Within r2SCAN-D4//ωB97X-D3(BJ), the gas-phase reaction e + AuCl(CO) → CO⁺ + AuCl + 2e (remark: not checked against measurements) is found to have a thermochemical threshold at 0 K of 16.56 eV.

Within PBE0-D3(BJ)//ωB97X-D3(BJ), the gas-phase dissociative ionization e⁻ + AlH2(OSiMe3) → AlH2⁺ + OSiMe3 + 2 e⁻ (remark: not checked against measurements) is found to have a thermochemical threshold at 0 K of 12.73 eV.

Within ωB97M-V//ωB97X-D3(BJ), the gas-phase dissociative electron attachment e⁻ + BCl(NMe2)2 → BCl(NMe2) + NMe2⁻ (remark: not checked against measurements) is found to have a thermochemical threshold at 0 K of 4.37 eV.

Within CCSD(T)//ωB97X-D3(BJ), the process IrCl(CO)₃(g) + e⁻ → Ir(CO)₃(g) + Cl⁺(g) + 2e⁻ (remark: not checked against measurements) is found to have a thermochemical threshold at 0 K of 16.91 eV.

the gas-phase DEA pathway of AlF(NH₂)₂ with AlF(NH₂)⁻ as the ionic fragment and NH₂ as the neutral fragment was studied in r2SCAN-D4//ωB97X-D3(BJ) (remark: not checked against measurements), where its thermochemical threshold at 0 K equals 3.07 eV.

Within PBE0-D3(BJ)//ωB97X-D3(BJ), the gas-phase dissociative ionization e⁻ + TaCl4(OSiMe3) → TaCl3(OSiMe3) + Cl⁺ + 2 e⁻ (remark: not checked against measurements) is found to have a thermochemical threshold at 0 K of 16.97 eV.

Within B2GP-PLYP-D3(BJ)//ωB97X-D3(BJ), the gas-phase dissociative electron attachment e⁻ + Si(OMe)3(OPh) → Si(OMe)2(OPh) + OCH3⁻ (remark: not checked against measurements) is found to have a thermochemical threshold at 0 K of 3.82 eV.

the gas-phase dissociative ionization e⁻ + Ni(CO)3(py) → Ni(CO)3 + pyridine⁺ + 2 e⁻ (py: pyridine) was studied in B2GP-PLYP-D3(BJ)//ωB97X-D3(BJ) (remark: not checked against measurements; the double hybrid and the other functionals disagree), where its thermochemical threshold at 0 K equals 10.40 eV.

Within r2SCAN-D4//ωB97X-D3(BJ), dissociative electron attachment to gas-phase MoOCl yielding Cl⁻ and MoO (remark: not checked against measurements) is found to have a thermochemical threshold at 0 K of 1.15 eV.

Within ωB97M-V//ωB97X-D3(BJ), the electron-induced fragmentation of a free SiF₂(OSiH₃) molecule into SiF₂ + SiH₃O⁺ + 2e⁻ with the ion in a rearranged structure (remark: not checked against measurements) is found to have a thermochemical threshold at 0 K of 9.53 eV.

Within CCSD(T)//ωB97X-D3(BJ), dissociative electron attachment to gas-phase CFClBr₂ yielding Br⁻ and CFClBr (remark: not checked against measurements) is found to have a thermochemical threshold at 0 K of -0.75 eV.

Within PBE0-D3(BJ)//ωB97X-D3(BJ), the gas-phase ion-pair formation e⁻ + GeMe3(CF3) → GeMe2(CF3)⁺ + CH3⁻ + e⁻ (remark: not checked against measurements) is found to have a thermochemical threshold at 0 K of 10.66 eV.

electron-impact ion-pair formation from gas-phase InBr₂ giving InBr⁺ and Br⁻ was studied in B2GP-PLYP-D3(BJ)//ωB97X-D3(BJ) (remark: not checked against measurements), where its thermochemical threshold at 0 K equals 7.38 eV.

the gas-phase dissociative ionization e⁻ + RuCl2Br → RuCl2⁺ + Br + 2 e⁻ was studied in ωB97M-V//ωB97X-D3(BJ) (remark: not checked against measurements), where its thermochemical threshold at 0 K equals 11.52 eV.

Within ωB97M-V//ωB97X-D3(BJ), the gas-phase dissociative electron attachment e⁻ + InH2(NMe3) → InH(NMe3)⁻ (as loosely held pieces) + H (remark: not checked against measurements) is found to have a thermochemical threshold at 0 K of 1.83 eV.

the gas-phase ion-pair formation e⁻ + PdH(acac) → PdH⁺ + acac⁻ + e⁻ (acac: acetylacetonato) was studied in ωB97M-V//ωB97X-D3(BJ) (remark: not checked against measurements), where its thermochemical threshold at 0 K equals 8.24 eV.

the gas-phase dissociative electron attachment e⁻ + RhOCl2 → RhCl2⁻ + O was studied in PBE0-D3(BJ)//ωB97X-D3(BJ) (remark: not checked against measurements), where its thermochemical threshold at 0 K equals 0.19 eV.

Within PBE0-D3(BJ)//ωB97X-D3(BJ), the process NiO₂(g) + e⁻ → NiO(g) + O⁺(g) + 2e⁻ (remark: not checked against measurements; a ground state's spin is unsure) is found to have a thermochemical threshold at 0 K of 16.91 eV.

Within ωB97M-V//ωB97X-D3(BJ), the process CrO₂Cl(g) + e⁻ → CrOCl(g) + O⁺(g) + 2e⁻ (remark: not checked against measurements; the double hybrid and the other functionals disagree) is found to have a thermochemical threshold at 0 K of 17.96 eV.

Within B2GP-PLYP-D3(BJ)//ωB97X-D3(BJ), the gas-phase dissociative electron attachment e⁻ + MoO2(NH2) → MoO(NH2)⁻ + O (remark: not checked against measurements; spin-contaminated) is found to have a thermochemical threshold at 0 K of 5.98 eV.

Within ωB97M-V//ωB97X-D3(BJ), IrH⁻ formation by electron attachment to gas-phase IrHCl with loss of a neutral chlorine atom (remark: not checked against measurements; unsure, as CCSD(T) disagrees) is found to have a thermochemical threshold at 0 K of 2.27 eV.

the gas-phase dissociative ionization e⁻ + BH(OiPr) → B(OiPr)⁺ + H + 2 e⁻ was studied in PBE0-D3(BJ)//ωB97X-D3(BJ) (remark: not checked against measurements), where its thermochemical threshold at 0 K equals 10.90 eV.

Within r2SCAN-D4//ωB97X-D3(BJ), the gas-phase dissociative ionization e⁻ + Cp → C5H4 (SMILES [C]1C=CC=C1) + H⁺ + 2 e⁻ (parent molecule: cyclopentadienyl radical) (remark: not checked against measurements) is found to have a thermochemical threshold at 0 K of 18.25 eV.

the gas-phase dissociative ionization e⁻ + phenol → Ph⁺ + OH + 2 e⁻ was studied in ωB97M-V//ωB97X-D3(BJ), where its thermochemical threshold at 0 K equals 12.86 eV.